compound	space group	case	functional	scalar surface stress ½ Tr f (positive if tensile) [N/m]
MgB	R$\bar{3}$m, No. 166	(01$\bar{1}$2) face, terminated by Mg over B	r2SCAN meta-GGA	1.2
ilmenite silver bismuthate	-	(01$\bar{1}$2) face, terminated by O over O and Ag	r2SCAN meta-GGA	3.5
Ta$_3$O$_7$F	Cmmm, No. 65	(010) face, terminated by O over Ta	r2SCAN meta-GGA	3.0
LiCaSb	Pnma	(001) surface, ending in Li over Sb	r2SCAN meta-GGA	0.6